First-principles data

formula & space group & case & theory & remark & ΔE$_f$ [eV] \\
\hline
trigonal Al$_2$Ta$_3$TiC$_2$ & P3m1, no. 156 & neutral missing titanium atom (VTi), 32-atom simulation cell, with respect to the elemental phases & GGA-PBEsol & doubtful & 5.04 \\
orthorhombic WB$_4$ & Immm, no. 71 & neutral missing boron atom (VB), W-rich limit, 40-atom supercell & PET-MAD-S 1.6 (machine-learned potential) & - & 1.87 \\
trigonal Cd$_6$S$_3$SeTe$_2$ & P3m1, no. 156 & neutral missing sulfur atom (VS) (site 3 of 3), 36-atom simulation cell, with respect to the elemental phases & PBE+D3(BJ) & doubtful: it includes the strain energy of another functional's geometry & 2.08 \\
rhombohedral Fe$_2$O$_3$ & R-3c, no. 167 & neutral interstitial lithium ($\mathrm{Li_{i}}$), O-rich limit, 40-atom supercell & rSCAN & doubtful: it includes the strain energy of another functional's geometry & 2.32 \\
tetragonal CdAgHf$_2$ & P4mm, no. 99 & neutral silver on the hafnium site (AgHf) (next to 4 Ag and 8 Hf), (001) biaxial strain ε = -1.5%, 32-atom cell, relative to the pure elements & MACE-MPA-0 (machine-learned potential) & - & 1.08 \\
tetragonal ordered Al$_{0.75}$In$_{0.25}$ & I4/mmm, no. 139 & neutral interstitial carbon ($\mathrm{C_{i}}$), In-rich limit, 36-atom supercell & r²SCAN & - & 0.79 \\
O3-CoNaO$_2$ & R-3m, no. 166 & neutral missing sodium atom (VNa), 28-atom simulation cell, with respect to the elemental phases & WC & doubtful: it includes the strain energy of another functional's geometry & 1.57 \\
Sr3ZrTi2O9 & P-3m1 & neutral Ti vacancy, 30-atom cell, from the pure elements & LDA & - & 16.79 \\
GaAl4N5 & R3m & neutral Al-on-Ga antisite, 40-atom cell, from the pure elements & PBE+D3(BJ) & doubtful: it includes the strain energy of another functional's geometry & -1.94 \\
tetragonal Sn$_4$RuMg & I4/mcm, no. 140 & neutral missing magnesium atom (VMg), 24-atom simulation cell, with respect to the elemental phases & r²SCAN & - & 0.73 \\
Mo2SeTe3 & P3m1 & neutral Te vacancy (site 2 of 3), 24-atom cell, from the pure elements & rev-vdW-DF2 & - & 2.78 \\
orthorhombic ordered Hf$_{0.25}$Zr$_{0.25}$Ti$_{0.5}$O$_2$ & C222, no. 21 & neutral missing oxygen atom (VO) (next to 2 Ti and 1 Zr), 36-atom simulation cell, with respect to the elemental phases & SevenNet-l3i5 (machine-learned potential) & - & 4.47 \\
YbC6 & P63/mmc & neutral N interstitial, 56-atom cell, C-rich & r²SCAN & doubtful & 0.11 \\
orthorhombic ordered RuP$_{0.5}$Sb$_{0.5}$ & Pmn2$_1$, no. 31 & neutral antimony on the ruthenium site (SbRu) (11-fold site), 32-atom simulation cell, with respect to the elemental phases & MACE-MPA-0 (machine-learned potential) & - & 1.94 \\
wurtzite GaP & - & neutral missing gallium atom (VGa), Ga-rich limit, 36-atom supercell & revPBE+D3(BJ) & doubtful: it includes the strain energy of another functional's geometry & 4.63 \\
monoclinic Al$_2$Se$_3$ & Cc, no. 9 & neutral missing selenium atom (VSe) (site 3 of 3), Se-rich limit, 30-atom supercell & GGA-PBEsol & - & 2.28 \\
rhombohedral InSc$_3$YN$_5$ & R3m, no. 160 & neutral interstitial hydrogen ($\mathrm{H_{i}}$), 30-atom simulation cell, with respect to the elemental phases & PET-OMAD-S (machine-learned potential) & - & 0.68 \\
tetragonal ordered Hf$_{0.5}$Zr$_{0.5}$GeS & P4mm, no. 99 & neutral missing hafnium atom (VHf), 24-atom simulation cell, with respect to the elemental phases & TPSS & doubtful: it includes the strain energy of another functional's geometry & 3.27 \\
orthorhombic ordered Si$_{0.5}$Ge$_{0.5}$ & Imm2, no. 44 & neutral missing germanium atom (VGe), in-plane strain: +1.2% biaxial, plane: (110), cell size: 32 atoms, μ_Si at the Si-rich limit & GGA-PBEsol & - & 3.59 \\
MoPt2-type Pt$_2$W & - & neutral missing platinum atom (VPt), Pt-rich limit, 27-atom supercell & GGA-PBE & doubtful: it includes the strain energy of another functional's geometry & 2.22 \\
rhombohedral ordered In$_{0.5}$Al$_{0.5}$P$_{0.5}$As$_{0.5}$ & R3m, no. 160 & neutral arsenic interstitial ($\mathrm{As_{i}}$), 28-atom simulation cell, with respect to the elemental phases & rSCAN & doubtful: it includes the strain energy of another functional's geometry & 3.25 \\
Ge2SbAlTe5 & P3m1 & neutral Li interstitial, 36-atom cell, from the pure elements & LDA & doubtful: it includes the strain energy of another functional's geometry & -1.39 \\
trigonal Al$_2$In$_4$PSb$_5$ & P3m1, no. 156 & neutral aluminum on the indium site (AlIn) (site 1 of 4), 36-atom simulation cell, with respect to the elemental phases & GGA-PBEsol & - & -0.33 \\
tetragonal TaHfC$_2$ & P4/mmm, no. 123 & neutral missing hafnium atom (VHf), 32-atom simulation cell, with respect to the elemental phases & PET-OMAD-S (machine-learned potential) & - & 6.84 \\